Compound & Space group & Method & DOS(EF) [per eV per atom] \\
\hline
La2MgAu4Ge3 & P-4m2 & r²SCAN & 0.33 \\
tetragonal Sn2Au2Sr & I4/mmm, no. 139 & r²SCAN & 0.39 \\
monoclinic InCa2SbAs & P2_1/m, no. 11 & r²SCAN+rVV10 & 0.16 \\
tetragonal ZnAuYCa & P4mm, no. 99 & r²SCAN & 0.57 \\
tetragonal Sn2Pt2Ca & P4/nmm, no. 129 & r²SCAN & 0.39 \\
Y2Ni3Al9 & Cmcm & r²SCAN & 0.48 \\
rhombohedral GaAg6 & R-3m, no. 166 & r²SCAN & 0.27 \\
cubic Cu4MnMg & F-43m, no. 216 & r²SCAN & 0.44 \\
tetragonal Au7MgBa2 & P-4m2, no. 115 & r²SCAN & 0.43 \\
tetragonal Sn2PdSc & I4/mmm, no. 139 & r²SCAN & 0.51 \\
Ni3Pd3Se8 & R-3m & r²SCAN & 0.54 \\
Sr2Mg4Au3In & P-4m2 & r²SCAN & 0.52 \\
hexagonal InAuTi & P6_3/mmc, no. 194 & r²SCAN & 0.42 \\
triclinic IrRuTe6 & P-1, no. 2 & r²SCAN+rVV10 & 0.44 \\
tetragonal ZrY2Sb3 & I4/mmm, no. 139 & r²SCAN+rVV10 & 0.33 \\
tetragonal Pd2ZrY & P4/mmm, no. 123 & r²SCAN & 0.91 \\
tetragonal AgRuLa2C & P4/mmm, no. 123 & r²SCAN & 0.48 \\
orthorhombic CuPdMg3 & Cmcm, no. 63 & r²SCAN & 0.30 \\
tetragonal IrRh3Ti4 & P4/mmm, no. 123 & r²SCAN & 1.12 \\
hexagonal Ga3FeSr2 & P6_3/mmc, no. 194 & r²SCAN & 0.32 \\
rhombohedral AlZn2Pd4Sr & R-3m, no. 166 & r²SCAN & 0.48 \\
monoclinic NiLa2SiN & P2_1/m, no. 11 & r²SCAN & 0.52 \\
monoclinic MnAs4 & C2/m, no. 12 & r²SCAN & 0.35 \\
orthorhombic Pd3Se2 & Cmcm, no. 63 & r²SCAN & 0.54 \\